Simulation summary

Formula	Symmetry	Case	Theory	Remark	Result
C_i at the Al3Sc(111)/Ti(0001) CSL interface	-	solute coverage 1 atom per 0.87 nm², 1:4 coincidence cell, 0° rotation, Ti strained -1.6% and -1.6%	r²SCAN	not checked against measurements; an idealized interface, with no sites tried inside the Ti	most negative segregation energy from an interstitial site in bulk Al3Sc (negative if segregation is favoured) -1.43 eV
a single Rh adatom at a close-packed step of Mo(110)	-	-	r²SCAN+rVV10	the slab's magnetism may be an artefact	shortest distance to an Mo atom at the bottom of the step 2.47 Å; q_Bader at the step foot -0.74 e; Hirshfeld local magnetic moment magnitude at the bottom of the step 0.00 μB
CH3C* on Al/Sc-terminated Al3Sc(111)	-	lateral cell area: 1.16 nm²	rev-vdW-DF2	-	work function Φ at 0.9 nm⁻² 4.29 eV; Bader net charge per adsorbed species (mean) at 0.9/nm² -1.79 e; work function Φ at 2.6 nm⁻² 4.09 eV; Bader net charge per adsorbed species (mean) at 2.6/nm² -1.89 e; work function Φ at 3.4 nm⁻² 3.81 eV; Bader net charge per adsorbed species (mean) at 3.4/nm² -2.04 e
bare Si(100), with buckled dimers (p(2×2))	-	Si atom (in C4H13N2Si; bonded to H and 2 N, and to Si of the surface) of reacted SiH(NMe2)3 (split into C4H13N2Si (on Si) and C2H6N (on Si)), coverage 0.85 per nm²	PBEsol ΔSCF on r²SCAN+rVV10 geometries	its lab check passed, but had no case like this; other products may be lower	Si 2p3/2 binding energy (referenced to the vacuum level of the adsorbate-free surface, calibrated to one measured line) 106.10 eV; Si 2p3/2 binding energy shift relative to the substrate peak 1.76 eV
the reaction CH* → C* + H* on Mo/N-terminated β-Mo2N(001)	-	-	RPBE//rev-vdW-DF2	not checked against measurements	energy of reaction with all species adsorbed separately -0.09 eV
reaction AlH(Me-amd)* → Al(Me-amd)* + H* on Al/Co-terminated CoAl(110)	-	Me-amd: N,N'-dimethylacetamidinate	RPBE//rev-vdW-DF2	-	forward activation barrier from the adsorbed reactant 0.06 eV
splitting of the silicon model compound Si(SiH3)2F-SiH3 at the Si-Si bond by the F⁻ anion in water	-	associative pathway, 3 additional explicit waters, etchant concentration 1 mol/L	ωB97M-V/C-PCM//B3LYP-D4	this method missed its lab check; no saddle was found, so a constrained structure stands in for it	activation free energy from the separated reactants to the first transition state (Si–F bond formation) at 25 °C 38.6 kJ/mol; Gibbs free energy of TS2 (Si–Si bond cleavage) relative to the separated reactants at 25 °C 54.3 kJ/mol
orthorhombic TiSi2	No. 70	silicon atoms randomly occupying titanium lattice sites, Ti-site fraction 19%, overall site fraction 6.2/100	LDA on PBEsol geometries	many defects may have changed form on relaxing	density of states at the Fermi level 0.40 states/(eV atom)
Cr3Si-type Mo3Si	-	-	r²SCAN + Boltzmann transport with electron-phonon scattering	this method missed its lab check	phonon-limited electrical resistivity at 295 K 13.0 μΩ·cm; λ_mfp at 295 K, from ρλ/ρe-ph 7.37 nm
gaseous AlBr3	-	name: aluminium tribromide	ωB97M-V//ωB97X-D3(BJ)	-	Br 4p contribution to the hole orbital after ionisation without geometry relaxation 100 %; r_rms (ionized orbital, vertical ionization) 2.5 Å
beta-Ga2O3	-	Zn replacing Ga paired with H at an interstitial site, charge state 0, at the Ga site coordinated by 4 O at 1.84–1.87 Å	r²SCAN	-	mean Bader charge per atom for 2 O atoms lying 2.9 Å from the defect center -1.31 e; Bader charge on a single Ga atom at 2.9 Å from the defect centre 1.99 e; Bader charge on a single Ga atom at 3.0 Å from the defect centre 1.90 e; Bader charge on a single O atom at 3.6 Å from the defect centre -1.31 e; Bader charge on a single Ga atom at 3.7 Å from the defect centre 1.90 e; Bader charge on a single Ga atom at 3.8 Å from the defect centre 1.90 e
isolated HfO2(100) slab of 5 cation layers cleaved from the bulk polar orthorhombic Pmn21 phase	-	bare slab, Miller indices for a 3.4 × 5.1 × 3.8 Å cell	HSE06 on r²SCAN+rVV10 geometries	not checked against measurements; the k-mesh can miss a band edge	electron affinity measured from the bulk EC to the mean of the two surface vacuum levels 0.86 eV
short-circuited MIM structure (insulator: wurtzite GaN(0001), electrodes: CoAl(110))	-	8 cation layers in the film, CoAl (CsCl prototype) strained to the film's in-plane lattice, sharp-interface monodomain model, layers indexed from tail to head of P	r²SCAN+rVV10	not checked against measurements	polar cation–anion offset (out of plane, cation plane no. 7) 0.65 Å; polar cation–anion offset (out of plane, cation plane no. 8) 0.70 Å
non-crystalline In–Ga–Zn oxide with [In]:[Ga]:[Zn] = 4:1:1	-	O atom (bonded to 3 In at 2.03 to 2.13 Å), pristine, quenched model 3	r²SCAN with semicore states	such values missed their lab check; a learned potential made the glass	¹⁷O QCC (C_Q) 5.82 MHz
Ru(0001) (one adatom)	-	reaction Ru* + CO(g) → Ru(CO)* at the added Ru atom (originally bonded to 3 Ru), A = 1.57 nm² per surface cell	r²SCAN+rVV10	not checked against measurements; its electronic state is in doubt	reaction energy for uptake of the ligand -1.97 eV
am-InGaZnO4	-	O atom (bonded to 2 In and 1 Zn; to 3 In and 1 Zn without the defect; 2.69 Å from the defect) at interstitial H (charge +1; as a hydroxyl; nearest metals Ga at 2.4 Å, In at 2.6 Å, Ga at 2.8 Å, Ga at 2.9 Å and Zn at 3.0 Å)	HSE06 on r²SCAN geometries	such values missed their lab check; a learned potential made the glass; includes a lasting rearrangement of the glass	¹⁷O QCC (C_Q) 3.32 MHz
hydrogenated amorphous silicon, with 10% H (modelled as H12Si108)	-	reaction Si-Si + NH3 → Si-NH2 + H-Si of one molecule with one Si-Si bond, at one 2.49 Å bond picked for a low transition state, with the attacked Si bonded to 4 Si, and the leaving Si to 4 Si at angles of 82°, 111° and 132° to the bond	transition-state theory on r²SCAN+rVV10	not checked against measurements; a learned potential made the glass; some cells of the glass have a lower form; the highest of 2 saddles; no tunnelling or back reaction	base-10 logarithm of the per-bond reaction rate in s⁻¹ under equilibrium with the gas phase (p = 1 bar, T = 400 °C) 1.6; base-10 logarithm of the per-bond reaction rate in s⁻¹ under equilibrium with the gas phase (p = 1 bar, T = 900 °C) 3.3
monoclinic ZrO2	No. 14	W replacing Zr, M_tot = 1 μ_B at q = +1, M_tot = 2 μ_B at q = 0	r²SCAN + one-dimensional multiphonon theory with HSE06 coupling	from an extrapolated curve; other routes probably dominate; such values missed their lab check badly, and real capture can be far faster	direct non-radiative multiphonon capture cross-section for electrons at room temperature, defect initially in charge state +1 3.4e-15 cm²
Al on the Mo site at the (112)[1-10] symmetric tilt grain boundary in C11b MoSi2	-	one segregated atom for every 0.82 nm² of boundary	RPBE	not checked against measurements	minimum segregation energy over all sites, relative to a substitutional site in bulk MoSi2 (negative if bound) -1.42 eV
gaseous NH3	-	at 10 Pa with 100 Pa N2 as the bath gas	unimolecular rate theory on CCSD(T)//PBE0-D3(BJ)	the same calculation in ωB97M-V missed its lab check on main-group rates	log10 of an upper bound on the total one-step unimolecular decomposition rate in s⁻¹ at 100 °C -51.0; log10 of an upper bound on the total one-step unimolecular decomposition rate in s⁻¹ at 200 °C -37.9; log10 of an upper bound on the total one-step unimolecular decomposition rate in s⁻¹ at 300 °C -29.4; log10 of an upper bound on the total one-step unimolecular decomposition rate in s⁻¹ at 400 °C -23.5
amorphous In-Ga oxide (In:Ga = 3:1)	-	Ga atom (bonded to 5 O; to 4 O without the defect; 3.88 Å from the defect) at an O vacancy (charge +2; the missing O was bonded to 3 In and 1 Ga; nearest metals Ga at 1.9 Å, In at 2.3 Å, In at 2.5 Å, In at 2.5 Å and In at 3.4 Å)	r²SCAN	such values missed their lab check; a learned potential made the glass; includes a lasting rearrangement of the glass	C_Q (e²qQ/h) of ⁷¹Ga -25.4 MHz; ηQ 0.39
tetragonal Rh2LaSi2	No. 139	r2SCAN-relaxed structure	HSE06 + Boltzmann transport with a constant mean free path	the same calculation in r2SCAN missed its lab check; a component's sign depends on the scattering that is assumed	ordinary Hall coefficient R0 at 295 K in a weak field parallel to a (negative for electron-like carriers) 4.07 ×10⁻¹⁰ m³/C; ordinary weak-field Hall coefficient at 295 K with the field along the c axis (negative for electron-like carriers) -3.87 ×10⁻¹⁰ m³/C; direction-averaged ordinary low-field Hall coefficient RH at 295 K (negative for electrons) 1.43 ×10⁻¹⁰ m³/C
an intermediate of the gas-phase ligand exchange WO2Cl2 + BH3 → WH(O)2Cl + BH2Cl	-	singlet, whose only reacting bonds are the old W-Cl and the new W-H, off the path	ωB97X-D3(BJ)	-	W-Cl bond length (bond that breaks during the reaction) 2.29 Å; W-Cl MBO (bond broken on reaction) 1.03; B-H bond length (bond that breaks during the reaction) 2.95 Å; B-H MBO (bond broken on reaction) 0.00; W–H distance (bond formed in the reaction) 1.70 Å; W–H Mayer BO (bond made in the reaction) 0.94
α-cristobalite SiO2(101) with 4.9 single silanols per nm²	-	band of the Si-O stretch of O bonded to Hf and Si (mixed with the Hf-O stretch of O bonded to Hf and Si; one mode per cell) at the reacting site before the step Hf-O-H* + ZrCl4 → Hf-O-ZrCl3* + HCl (earlier: HfCl4 binds at O-H and loses Cl as HCl, then H2O replaces the grafted group's Cl with OH, releasing HCl (three times)), 1.6 nm² cell	r²SCAN+rVV10	not checked against measurements	IR intensity per cell with the field normal to the surface 440 km/mol
gas-phase dissociative ionization e⁻ + Mo(allyl)(CO) → Mo(CO) + allyl⁺ + 2 e⁻	-	-	B2GP-PLYP-D3(BJ)//ωB97X-D3(BJ)	not checked against measurements; a ground state's spin is unsure; spin-contaminated	thermochemical threshold at 0 K 11.33 eV
gas-phase dissociative ionization e⁻ + RhCp(C2H4)(CO) → RhCp(C2H4) + CO⁺ + 2 e⁻	-	-	r²SCAN-D4//ωB97X-D3(BJ)	not checked against measurements	thermochemical threshold at 0 K 16.27 eV
clean W(110)	-	reaction C2H3O2* → CH3* + CO2 at a full inhibitor layer of acetic acid (bound by AcOH → C2H3O2* + ½ H2; 7.4 per nm²), slab cell with a surface area of 1.48 nm²	optB88-vdW//r²SCAN+rVV10	r2SCAN+rVV10 missed its lab check on layers' densities and losses	reaction energy to the adsorbed products 3.05 eV; reaction energy to the separated products 2.83 eV; desorption energy of the gaseous by-product -0.22 eV
gaseous FeF⁺	-	quintet, cation of: iron monofluoride	ωB97X-D3(BJ)	-	d(Fe–F) 1.696 Å
Be-doped rock-salt MgO (1 Be replacing Mg in 16 formula units)	-	monodomain epitaxial (111) film, misfit strain 0%, R3m symmetry, a ≤ b ≤ c in pseudocubic notation, at 0 K and constant strain	GGA-PBEsol	not checked against measurements; r2SCAN+rVV10 misses the rise in permittivity seen in real (Be,Mg)O films	out-of-plane differential permittivity averaged over fields from −1 to +1 MV/cm 10.3; induced polarization along the film normal at E = 1 MV/cm (stiffer bias polarity) 0.82 μC/cm2; out-of-plane energy storage density at 1 MV/cm (stiffer polarity) 0.41 J/cm³
H/Cu(111) penetration TS	-	2.0 H/nm², most stable surface site ↔ most stable subsurface site within the top 2.15 Å	rev-vdW-DF2	-	maximum relaxation distance of any host atom 0.12 Å; lattice distortion energy of the host 0.16 eV
zincblende GeSi	-	Na replacing Si, atoms exchanged with reservoirs of the pure elements	rev-vdW-DF2 with HSE06 band edges	not checked against measurements	formation energy ΔEf with the Fermi level at the center of the bandgap 2.71 eV; preferred defect charge q with the electron chemical potential at mid-gap 0.00 e
surface step CH3NC(CH3)NCH2* + O* → CH3NC(CH3)NCH* + OH* on the (111) face of rhodium	-	-	harmonic transition-state theory on r²SCAN+rVV10//rev-vdW-DF2	the same calculation in rev-vdW-DF2 missed its lab check on barriers; the slab's lower magnetic state isn't used	log10 of the forward rate coefficient in s⁻¹ per surface site at 200 °C, for unit coverages of the reactants -1.9; log10 of the forward rate coefficient in s⁻¹ per surface site at 300 °C, for unit coverages of the reactants 0.7; log10 of the forward rate coefficient in s⁻¹ per surface site at 400 °C, for unit coverages of the reactants 2.6; log10 kb (s⁻¹ per site, unit coverages) at 300 °C 1.6